Computed values

Task: estimate the DFT-HSE06 result for Mg$_{3}$MnS$_{4}$ in #215.
Answer: energy of formation -1.47 eV/atom

Q: What does DFT-r2SCAN give for a BaPtIn$_{2}$(112) slab in #63?
A: The work function is 3.24 eV.